{"formula": "CdHg₄S₂Se₃ (100)", "sg": "Imm2", "case": "8.5 Å thick film", "xc": "HISS", "ionization potential [eV]": 6.28}
{"formula": "CdInPSe (112̄0)", "sg": "R3m", "case": "10.5 Å thick film", "xc": "DFT (PBEsol)", "ionization potential [eV]": 5.44}
{"formula": "Cd₄HgS₄Se (010)", "sg": "Imm2", "case": "8.3 Å thick film", "xc": "HSE06 hybrid DFT", "ionization potential [eV]": 6.12}
{"formula": "ScNbO4", "sg": "C2/m", "case": "(110) surface, 11.1 Å film", "xc": "r²SCAN+D3(BJ)", "ionization potential [eV]": 7.27}
{"formula": "Rb2Se5", "sg": "C2/m", "case": "(010) surface, 17.0 Å film", "xc": "MGGAC", "ionization potential [eV]": 4.60}
{"formula": "HfP₂O₆F₂", "sg": "P3̄m1", "case": "2D slab, 2L", "xc": "MGGAC", "ionization potential [eV]": 8.70}
{"formula": "RbSrCl2Br", "sg": "P4/mbm", "case": "(100) surface, 11.4 Å film", "xc": "WC", "ionization potential [eV]": 6.54}
{"formula": "SrCaMgAsSb (100)", "sg": "Cmc2₁", "case": "9.0 Å thick film", "xc": "r2SCAN meta-GGA", "ionization potential [eV]": 3.80}
{"formula": "Ga₃N₂P (112̄0)", "sg": "P3m1", "case": "10.2 Å thick film", "xc": "DFT (PBEsol)", "ionization potential [eV]": 4.67}
{"formula": "Sr₂OTe (110)", "sg": "Cmcm", "case": "8.1 Å thick film", "xc": "HSE06 hybrid DFT", "ionization potential [eV]": 4.75}
{"formula": "InSbSe", "sg": "Cm", "case": "2D slab, 2L", "xc": "rev-vdW-DF2", "remark": "doubtful", "ionization potential [eV]": 4.76}
{"formula": "SrZnOTe", "sg": "P63mc", "case": "(11-20) surface, 8.3 Å film", "xc": "DFT (PBEsol)", "ionization potential [eV]": 4.83}